DFT results

F-decorated regular Si-Si bond near the Si4O5N2/Si(001) interface, 0.1 Å into the amorphous Si4O5N2 from interface 2 by HSE (remark: one site in one model; the defect moves or rebonds away from this site; its depth differs with its charge) → integrated spin density in charge state -1 0.00 μB, d_min of the F atom (bond to Si, q = -1) 1.649 Å, IAO-based partial atomic charge on F at total charge -1 -0.59 e
a Ga dangling bond (backed by three N) with added NH2 near the interface of Si3N4 on the polar faces of Al0.25Ga0.75N, 0.6 Å into the Al0.25Ga0.75N from interface 1, the metal face, (0001), of Al0.25Ga0.75N against Si3N4 by HSE (remark: one site in one model; the passivant also bonds to other atoms; its depth differs with its charge) → integrated spin density in charge state +2 0.00 μB
Zr-on-Al substitutional defect near the amorphous ZrO2/amorphous Al2O3 heterointerface, 1.0 Å into the amorphous Al2O3 from interface 1, at a site bonded to 5 O by HSE (remark: one site in one model) → integrated spin density in charge state 0 1 μB, d_min of the Zr atom (bond to O, q = 0) 2.009 Å, IAO-based partial atomic charge on Zr at total charge 0 1.48 e, highest Hirshfeld atomic spin density, on Zr, q = 0 0.37 μB
interstitial C near the interface of nitrided SiO2 on the polar faces of 4H-SiC, 1.8 Å into the amorphous SiO2 from interface 1, the Si face, (0001), of 4H-SiC against nitrided SiO2, bonded to 1 C + 1 H at charge +2, bonded to 1 C + 2 Si at charge -2 by HSE (remark: one site in one model; its rebonding leaves an atom further out short of a bond; the defect moves or rebonds away from this site) → integrated spin density in charge state +2 0.00 μB, d_min of the C atom (bond to H, q = +2) 1.065 Å, IAO-based partial atomic charge on C at total charge +2 -0.12 e
one H guest atom on suspended monolayer graphene with a V2 vacancy in which the 4 rim carbons are replaced by N, where it lands by RPBE-D3(0) on r2SCAN+rVV10 geometries → total magnetic moment 0.92 μB
an As vacancy with added 2 F near the interface of Al2O3 on As-terminated In0.5Ga0.5As(001), 1.1 Å into the In0.5Ga0.5As from interface 1, the upper As-terminated (001) face of In0.5Ga0.5As against Al2O3 by HSE (remark: one site in one model) → integrated spin density in charge state 0 1 μB, highest Hirshfeld atomic spin density, on In, q = 0 0.38 μB
interstitial C atom close to the interface between Al2O3 and 4H-SiC(0001), 0.7 Å into the amorphous Al2O3 from interface 1, the Si face, (0001), of 4H-SiC against Al2O3, bonded to 1 C + 3 Si at charge +2, bonded to 4 Si at charge -2 by HSE (remark: one site in one model; its depth differs with its charge) → integrated spin density in charge state +1 1 μB, d(C–C), shortest bond of the C atom, q = +1 1.531 Å, IAO-based partial atomic charge on C at total charge +1 -0.78 e, highest Hirshfeld atomic spin density, on C, q = +1 0.37 μB
germanium vacancy (V_Ge) in the vicinity of the Ge(001)-SiO2 interface, 0.8 Å into the Ge from interface 1, at a site bonded to 2 Ge + 2 O by HSE (remark: one site in one model) → integrated spin density in charge state 0 0.00 μB, smallest O-Ge spacing across the vacancy for defect charge 0 1.86 Å
interstitial O near the interface of amorphous SiO2 on amorphous InGaZnO4 (model 2), 1.9 Å into the amorphous SiO2 from interface 2, bonded to 1 O at charge +1, bonded to 1 In + 1 Si at charge -2 by HSE (remark: one site in one model; the defect moves or rebonds away from this site) → integrated spin density in charge state -1 1 μB, d_min of the O atom (bond to Si, q = -1) 1.591 Å, IAO-based partial atomic charge on O at total charge -1 -0.94 e, highest Hirshfeld atomic spin density, on O, q = -1 0.82 μB
interstitial oxygen near the interface between amorphous HfO2 and the underlying amorphous Al2O3, 5.5 Å into the amorphous Al2O3 from interface 1, bonded to 1 Al + 1 O at charge +1, bonded to 3 Al at charge -2 by HSE (remark: one site in one model) → integrated spin density in charge state +1 1 μB, d(O–O), shortest bond of the O atom, q = +1 1.320 Å, IAO-based partial atomic charge on O at total charge +1 -0.18 e, highest Hirshfeld atomic spin density, on O, q = +1 0.48 μB
interstitial hydrogen near the interface between amorphous La2O3 and the underlying amorphous SiO2, 1.6 Å into the amorphous La2O3 from interface 2, bonded to 1 La + 1 O at charge +1, bonded to 3 La at charge -1 by HSE (remark: one site in one model; the H stays a proton, with its electrons on the stack's own atoms) → integrated spin density in charge state 0 1 μB, d_min of the H atom (bond to O, q = 0) 0.971 Å, IAO-based partial atomic charge on H at total charge 0 0.36 e, highest Hirshfeld atomic spin density, on La, q = 0 0.32 μB
C on Ga's site with added H near the interface of Al2O3 on GaN(0001), 1.3 Å into the GaN from interface 1, the Ga face, (0001), of GaN against Al2O3 by HSE (remark: one site in one model; the passivant doesn't stay bonded at the defect) → integrated spin density in charge state +1 1 μB, highest Hirshfeld atomic spin density, on C, q = +1 0.48 μB